Calculated properties

According to PET-OMat-S (machine-learned potential), Ni$_2$InTe (Pbcm, no. 57) has a shear modulus (Hill average) of 39.05 GPa, a Young's modulus (Hill average) of 103.1 GPa, a Poisson's ratio (Hill average) of 0.320, a longitudinal speed of sound in a polycrystal of 4.202 km/s, a transverse speed of sound in a polycrystal of 2.160 km/s and an elastic Debye temperature of 275.6 K.
At the PET-MAD-S 1.6 (machine-learned potential) level, Ba3CaTeSe3 (Amm2) shows a volume of 35.5 Å³ per atom.
As measured, NiMnSb (F-43m) has an ordered moment of 3.85 μB (half-Heusler, for Mn, spin moment only, XMCD sum rules). According to BLYP, half-Heusler NiMnSb (F$\bar{4}$3m, no. 216) has a density of states within about 0.4 eV of the Fermi level of 0.301 states/eV per atom, a spin polarisation near the Fermi level of 73.58 % and a largest spin moment on one atom of 3.645 μB.
At the PBEsol level, TaW2Mo5 (P42/mmc) shows a volume of 15.6 Å³ per atom.
At the LDA level, Y$_3$Au$_2$Ge$_4$ (C2/m, no. 12) (remark: doubtful: it includes the strain energy of another functional's geometry) shows a formation energy of -0.81 eV per atom.
According to HSE06, a Cu$_6$Zn$_5$Al(010) slab (Cmmm, no. 65) (thickness t = 18.9 Å) has a calculated band gap of 0.00 eV.
According to r2SCAN, a BaYb$_2$NiO$_5$(100) slab (Immm, no. 71) (thickness t = 5.5 Å) (remark: doubtful: the cell isn't fully relaxed) has a largest spin moment on one atom of 1.610 μB.
According to SOGGA11, an Y$_{\mathrm{Sn}}$ center in Ti$_2$Sn (P6$_3$/mmc, no. 194) (1/12 substitution) (remark: doubtful: it includes the strain energy of another functional's geometry) has a substitution energy of 2.80 eV.
According to r²SCAN+SOC, a neutral Y$_{\mathrm{Hf}}$ center in YHfGe (P4/nmm, no. 129) (24-site supercell, all Δμ = 0 relative to the elemental phases) (remark: doubtful: it includes the strain energy of another functional's geometry) has a formation energy of 0.45 eV.
At the r2SCAN level, a (110)-oriented film of Sr$_2$Sn$_2$Bi (~9 Å thick, indexed on the ordered crystal's axes, outermost Sn replaced by In) shows a density of states within about 0.2 eV of the Fermi level of 0.547 states/eV per atom.
According to PET-OMat-S (machine-learned potential), a neutral V$_{\mathrm{In}}$ center (site 7 of 8) in In$_8$N$_5$As$_3$ (P3m1, no. 156) (48-site supercell, all Δμ = 0 relative to the elemental phases) has a formation energy of 3.36 eV.
According to r2SCAN, Sb substituting for Te in CaGeTe2 (R-3m) (1 in 14) has a substitution energy of 1.61 eV.
At the SevenNet-0 (machine-learned potential) level, a Nb$_{\mathrm{Zr}}$ center (site 2 of 2) in Zr$_2$WMoS$_8$ (Pm, no. 6) (1/8 substitution) (remark: doubtful: it includes the strain energy of another functional's geometry) shows a substitution energy of 0.76 eV.
At the PBEsol level, Tm$_2$Ni$_2$Al (Immm, no. 71) shows a calculated band gap of 0.00 eV.
At the LDA level, a ZrTi$_2$GeO$_8$(010) slab (Cmm2, no. 35) (thickness t = 9.9 Å) shows an ionization energy of 7.37 eV.
According to PBEsol, a VPt$_4$(101) slab (I4/m, no. 87) (thickness t = 9.8 Å) has a surface energy of 2.63 J/m².
At the HISS+SOC level, an AlHfNbO$_6$(100) slab (P4$_2$nm, no. 102) (thickness t = 4.7 Å) shows an ionization energy of 9.39 eV.
At the HSE06 level, a neutral V$_{\mathrm{In}}$ center (site 3 of 3) in Ba$_2$In$_4$GeSn$_3$ (P$\bar{4}$m2, no. 115) (supercell size: 30 atoms) shows a density of states within about 0.4 eV of the Fermi level of 0.322 states/eV per atom.
At the PBEsol level, a TiCuAl$_2$(11$\bar{2}$0) slab (R$\bar{3}$m, no. 166) (thickness t = 5.6 Å) shows a surface energy of 1.40 J/m².
At the mBEEF level, a two-dimensional crystal of OsTlOCl$_4$ (C2/m, no. 12) (number of layers: 1) (remark: doubtful: it includes the strain energy of another functional's geometry) shows a formation energy of -0.78 eV per atom.
At the SevenNet-l3i5 (machine-learned potential) level, TiNbVSn (F$\bar{4}$3m, no. 216) shows a volume of 17.4 Å³ per atom.
According to rev-vdW-DF2, a two-dimensional crystal of phosphonium bromide (PH$_4$Br) (P4/nmm, no. 129) (number of layers: 1) has an electron affinity of 2.33 eV.
According to r2SCAN, a neutral V$_{\mathrm{Ir}}$ center (12-fold site) in CrIr$_2$ (P$\bar{6}$2m, no. 189) (Cr-rich limit, 27-atom supercell) has a formation energy of 2.04 eV.
At the PBEsol level, a B$_5$PAs$_3$Sb(11$\bar{2}$0) slab (R3m, no. 160) (thickness t = 3.4 Å) shows an electron affinity of 4.25 eV.